DFT results

1. ordered InAs$_{0.25}$P$_{0.75}$ [P$\bar{4}$3m, No. 215], Ag interstitial (Ag$_{\mathrm{i}}$), ordered phase of the alloy: DD-RSH-CAM nearest-neighbour Ag–P distance, charge state +1 2.61 angstrom